crystal & case & theory & remark & E$_{ads}$ − E$_{ads}$(clean surface), positive if weaker [eV] \\
\hline
MoOI2 adsorbed on Mo(110) precovered with 14.3 Si per nm² & 1.12 nm² cell & rev-vdW-DF2 & this method missed its lab check on clean surfaces; the surface itself rearranges; an adsorbed state may be short-lived & 2.48 \\
NH$_{2}$NH adsorbate on the Ru(0001) slab with a pre-existing adlayer of 1.9 Cp rings/nm² & supercell area of 1.59 nm² & optB88-vdW//rev-vdW-DF2 & the same calculation in rev-vdW-DF2 missed its lab check on clean surfaces; the clean surface's cell may differ in width & 0.33 \\